First-principles data

- gaseous LaHEt2, name: diethylhydridolanthanum: r2SCAN-D4//ωB97X-D3(BJ) (remark: not checked against measurements) ionisation energy (vertical) 7.36 eV, adiabatic ionisation energy to the rearranged cation 6.73 eV, vertical electron affinity 0.25 eV, adiabatic EA 0.46 eV, vertical photodetachment energy of the anion 0.65 eV
- an extra Sn atom in amorphous sp²-bonded BN, charge 0, mean over cells' lowest sites: DFT (r2SCAN) (remark: this method missed its lab check; the glass is a bond-switching model; the guest binds to a flaw of the glass in some cells; an electronic state is unsure) NN distance around Sn 2.17 angstrom
- β-Ga2O3 (space group C2/m), Ge on Ga's site, on the 4i site with 4 O neighbours at a mean 1.85 Å, in the growth that favours it most, with chemical potentials relative to the elements of 0 eV for Ge and -1.13 eV for Ga: r2SCAN with HSE06 band edges (remark: not checked against measurements) energy of formation for net charge +1 with the electron chemical potential at the VBM -3.12 eV, ΔH_f (E_F = E_VBM + E_g/2) -1.03 eV
- gas-phase DEA reaction CHF₂ + e⁻ → CHF + F⁻: ωB97M-V//ωB97X-D3(BJ) (remark: not checked against measurements) thermodynamic threshold (T = 0 K) 1.45 eV
- ZrCl₄/Ge(100)-(2×1)-H (one H bonded to each dimer atom), coverage 0.78 per nm², intact: r2SCAN+rVV10 surface preparation energy (distortion to the adsorption geometry) 0.03 eV, adsorbate strain energy (distortion/interaction analysis) 0.10 eV, adsorbate-surface interaction energy relative to the deformed fragments -0.70 eV, nonlocal correlation contribution to the adsorption energy (dispersion) -0.40 eV, ZPE change on adsorption 0.01 eV, harmonic wavenumber of the highest-frequency adsorbate mode 411 cm^-1
- addition reaction WO₂Cl₂ + CH₄ → W(CH₃O)(OH)Cl₂ in the gas phase: r2SCAN-D4//ωB97X-D3(BJ) (remark: not checked against measurements; strong spin-orbit coupling is left out) heat of reaction ΔH at 298 K 230.4 kJ mol⁻¹
- tetragonal BaTiO3 (space group P4mm), As on Ba's site: DD-RSH-CAM (remark: the perfect host is probably unstable at 0 K) (2+/+) level relative to the valence band maximum 1.28 eV, (2+/+) level's depth below the conduction band minimum 3.07 eV
- neutral Ga–P bond hydrolysis in Ga(OH)₂(H₂O)–PH₂ (GaP cluster model) in water, 6 further explicit waters, in pure water, hydrolysis: ωB97M-V/C-PCM//B3LYP-D4 (remark: this method missed its lab check; in ωB97M-V/SMD it lies below a neighboring minimum, so is no barrier from that side; includes the metal's uptake of water; the metal may hold too few waters) ΔG_TS2 relative to the free reactants (Ga-P breaking, T = 25 °C) -1.9 kJ mol⁻¹
- the gas-phase ion-pair formation e⁻ + GeMe3(OAc) → GeMe3⁺ + OAc⁻ + e⁻: ωB97M-V//ωB97X-D3(BJ) (remark: not checked against measurements) thermodynamic threshold (T = 0 K) 7.51 eV
- reaction of HfI₄ with Si₂H₆ to form Hf(SiH₃)I₃ and SiH₃I in the gas phase: ωB97M-V//ωB97X-D3(BJ) (remark: not checked against measurements) heat of reaction ΔH at 298 K 107.4 kJ mol⁻¹, ΔG_r at 1 bar and 100 °C 97.9 kJ mol⁻¹, ΔG_r at 1 bar and 200 °C 95.4 kJ mol⁻¹, ΔG_r at 1 bar and 300 °C 92.8 kJ mol⁻¹, ΔG_r at 1 bar and 400 °C 90.3 kJ mol⁻¹
- interstitial O in amorphous In-Ga oxide (In:Ga = 1:2), at a site where it rests at charge 0 as a peroxide ion, with O bonded to Ga at 1.83 Å, In at 2.26 Å, and O bonded to In at 2.14 Å, In at 2.45 Å: DFT (r2SCAN) (remark: a learned potential made the glass; not checked against measurements, and a related check on crystals missed; a single hole may be bound too weakly; one site in one model; includes a lasting rearrangement of the glass) effective U parameter (correlation energy) -0.13 eV
- amorphous Si₃N₄ film surface with NH₂ and NH site densities of 4.3 and 4.3 nm⁻², respectively, reaction [CHO2]* + MoO2Cl2 → Cl* + [CHO2]MoO2Cl at a full inhibitor layer of HCOOH (bound by HCOOH + NH2* → CHO2* + NH3; 4.3 per nm²), 1.16 nm² cell: HSE06-D3(BJ)//r2SCAN+rVV10 (remark: not checked against measurements; its edge-sharing tetrahedra may be unusually reactive; one patch of a glass that a learned potential made; the slab has a lower form) ΔE_rxn (separated reactants → separated products) 0.41 eV
- α-beryllium oxide, oxygen monovacancy (V_O), neutral, 1e20 defects/cm³: PBEsol (partly with r2SCAN force constants) + T-matrix and Boltzmann transport (remark: the same calculation in r2SCAN missed its lab check; a lower structure may have been missed; this charge state may not be the stable one) 300 K lattice thermal conductivity k_⊥c 242 W/m-K, κ_ph(300 K) along c 247 W/m-K
- wurtzite gallium nitride, V_N, charge 0, spin 1/2, about Cs symmetry, nucleus: N with 4 Ga at 1.94 to 1.95 Å, 3.82 Å from the atom with the most spin, mean of 2 alike: hybrid DFT (HSE06) isotropic part of the nitrogen-14 hyperfine tensor 20.9 MHz, ¹⁴N dipolar HFCC A_dip (A∥ = A_iso + 2A_dip) 1.68 MHz, N↑ − N↓ in the atom's Voronoi cell 0.039 electrons, integrated s spin density inside the atomic PAW sphere 0.007 electrons, atomic p spin population ρ_p (PAW sphere) 0.022 electrons
- amorphous gallium-zinc oxide (1:2 Ga:Zn), O vacancy (charge +1; the missing O was bonded to 4 Zn; nearest metals Zn at 1.7 Å, Zn at 1.7 Å, Zn at 2.2 Å, Zn at 3.2 Å and Zn at 3.3 Å): HSE06 on r2SCAN geometries (remark: not checked against measurements; a learned potential made the glass; the structure isn't a minimum in HSE06; this form is never the stable one in HSE06) rms width of the whole ESR spectrum from In, Ga and H hyperfine coupling 1.9 mT, residual In, Ga and H hyperfine-induced ESR width without the dominant nucleus (SD of the full spectrum about its centre) 0.9 mT, spin participation number divided by the number of atoms in the cell (N ≈ 160) 0.044
- elementary step Ta(CH₃O)₃(NH₃)(ad) → Ta(CH₃O)₂(NH₃)(ad) + CH₃O(ad) on ε-TaN(101̄1) terminated by N atoms: rev-vdW-DF2 Ta-O bond length in the transition state (breaking bond) 2.65 angstrom, ν‡ (magnitude of the imaginary frequency, fixed slab) 125 cm^-1, Bader charge on the adsorbate in the transition state (net) 0.17 e, zero-point vibrational energy correction to the forward reaction barrier -0.06 eV
- SiF adsorbed on Mo(110): rev-vdW-DF2 minimum bond length from adsorbed-species silicon to surface molybdenum 2.45 angstrom, d(F–Si) in the adsorbate 1.61 angstrom
- pristine Ru(0001), reaction [C2H2N3]H* + HfCp(NMe2)3 → [C2H2N3]Hf(C5H5)(NMe2)2* + HNMe2 (HfCp(NMe2)3 = (cyclopentadienyl)tris(dimethylamido)hafnium) at a full inhibitor layer of 1,2,4-triazole (bound by triazole → C2H3N3*; 3.8 per nm²), less one molecule per cell,, 1.57 nm² cell: rev-vdW-DF2//r2SCAN+rVV10 (remark: not checked against measurements; an unconfirmed saddle) transition-state energy referenced to the reactants at infinite separation -0.55 eV, reaction barrier from the adsorbed state 0.49 eV
- dissociative electron ionisation of an isolated AlCl₃(CO) molecule into AlCl₃⁺, neutral CO and 2 outgoing electrons: ωB97M-V//ωB97X-D3(BJ) (remark: not checked against measurements) thermodynamic threshold (T = 0 K) 11.85 eV
- TiO₂(101) (anatase, clean surface), ordered monolayer of the sulfonic acid C6H6O3S (R-SO3H → RSO3* + H*, R = phenyl, H* on a surface anion), 2.58 molecules per nm², 1 per cell: rev-vdW-DF2 (remark: this kind of calculation missed its lab check; such tilts were far too large) tail-group tilt (from surface normal) 43 deg
- Mg-doped wurtzite ZnO with Mg on 50% of cation sites, (0001) film at 0% biaxial strain, one quasi-random Zn24Mg24O48 cell, single domain: DFT-LDA (remark: the same calculation in r2SCAN+rVV10 missed its lab check) clamped-film piezoelectric coefficient d33,f along the film normal 8.31 pm/V
- a-SiO₂ with 4.1 OH/nm², reaction O-H* + SiMe3(OEt) → O-SiMe3* + EtOH (first ligand exchange), 1.45 nm² cell: transition-state theory on ωB97M-V//r2SCAN+rVV10 (remark: r2SCAN+rVV10 missed its lab check on barriers; one patch of a glass that a learned potential made) log10(k/s⁻¹) from the adsorbed state at 100 °C -5.8, log10(k/s⁻¹) from the adsorbed state at 200 °C -2.1, log10(k/s⁻¹) from the adsorbed state at 300 °C 0.3, log10(k/s⁻¹) from the adsorbed state at 400 °C 2.0
- single-layer SnS₂ stacked on single-layer GaSe in the parallel AbbA CaB arrangement, sites lettered from the bottom, anions in capitals, strained to a common lattice: HSE06 on r2SCAN+rVV10 geometries (remark: not checked against measurements) calculated band gap 1.28 eV
- aqueous-phase Si–N bond breaking by H₂SO₄ in silicon nitride modeled by the Si(OH)₃-N(SiH₃)₂ cluster, 3 further explicit waters, etchant at 1 mol/L, its parts already together, associative path: r2SCAN-D4/SMD//B3LYP-D4 (remark: this method missed its lab check; the change with temperature is unreliable; ωB97M-V's Si-N barriers are far below those from measured etch rates) decadic logarithm of the Eyring–Polanyi rate per bond in s⁻¹ at 80 °C with the pre-formed etchant complex at 1 mol dm⁻³ 4.4, decadic logarithm of the Eyring–Polanyi rate per bond in s⁻¹ at 160 °C with the pre-formed etchant complex at 1 mol dm⁻³ 4.1